Crystal	Space group	Case	Functional	Remark	Threshold defect concentration (lowering the lattice thermal conductivity at 300 K by 10%) [cm⁻³]	Threshold defect concentration (lowering the lattice thermal conductivity at 300 K by 50%) [cm⁻³]
4H-SiC	P63mc	W on Si's site, 4H polytype, quasi-cubic (k) Si site, charge +2, no free-carrier scattering, averaged over directions	PBEsol (partly with r²SCAN force constants) + T-matrix and Boltzmann transport	the same calculation in r2SCAN missed its lab check on dopants that give free carriers; the defect's scattering is probably a little low; from a small supercell, whose images affect the defect strongly	6.7e+17	2.3e+19